Calculated properties

## Cu6 Ni1 (space group P-1, #2)
EAM (force field) results
volume: 11.7 Å³ per atom

## (0001) Ir7 Rh2 surface (space group P-31m, #162), thickness t = 13.2 Å
HSE06 results
computed band gap: 0.00 eV

## Ti11PdIr4 (space group Cc), far pair
HSEsol results
remark: doubtful: it includes the strain energy of another functional's geometry
interaction energy of the pair (negative for attraction): 0.224 eV

## Nb2MoAl (space group Ama2)
PBEsol results
volume: 16.2 Å³ per atom

## Cd1 Cr1 I1 O6 (space group P312, #149), point defect Cr_i⁰, 27 atoms per supercell
MVS results
remark: not the ground state
computed widest gap near the Fermi level: 1.156 eV
computed gap between filled and empty levels: 0.308 eV

## (010) Al3 Au2 Ni1 Sc2 Zr1 surface (space group Amm2, #38), thickness t = 12.5 Å
r2SCAN results
density of states within about 0.2 eV of the Fermi level: 0.676 states/eV per atom

## Au5 Cu1 Sn4, (110) surface slab, ~12 Å thick, outermost Sn replaced by In
HSE06 results
work function: 4.32 eV

## (001) Ag1 Al8 surface (space group I4/mmm, #139), thickness t = 8.0 Å
r2SCAN results
surface energy: 1.09 J/m²

## Mo1 Se6 Sn1 Zr1 (space group P-31c, #163)
optB88-vdW results
computed band gap: 0.00 eV

## Co4NiCu2 (space group R3m)
EV93 results
density of states within about 0.4 eV of the Fermi level: 0.943 states/eV per atom
spin polarisation near the Fermi level: -67.53 %
largest spin moment on one atom: 1.717 μB

## ordered In0.125Ga0.875 (space group I4/mmm, #139)
LDA results
density of states within about 0.4 eV of the Fermi level: 0.395 states/eV per atom

## Ag5 Al2 (space group I4/mmm, #139)
PET-MAD-S 1.6 (machine-learned potential) results
formation energy: -0.02 eV per atom

## alpha-PbO2-type GeO2 (space group Pbcn, #60)
r2SCAN results
lattice constant a: 4.318 Å
lattice constant b: 5.332 Å
lattice constant c: 4.780 Å
density: 6.315 g/cm³
mean distance to the nearest neighbour: 1.869 Å
mean distance from Ge to its 6 nearest neighbours: 1.896 Å
expt.: GeO2 (rutile, P42/mnm): density 6.2777 g/cm³ (298 K, X-ray density)

## P2 Si1, point defect Se_P (site 2 of 4) in a sheet, substitution level 1/32
r2SCAN results
remark: doubtful
work function: 4.24 eV

## Au1 Cs1 H3 (space group I4/mmm, #139), point defect Rb_Cs, substitution level 1/6
DD-r2SCANH results
computed widest gap near the Fermi level: 4.419 eV
computed gap between filled and empty levels: 4.419 eV

## (11-20) Pb1 Se2 Sn2 Te1 surface (space group P3m1, #156), thickness t = 4.3 Å
HISS+SOC results
electron affinity: 3.60 eV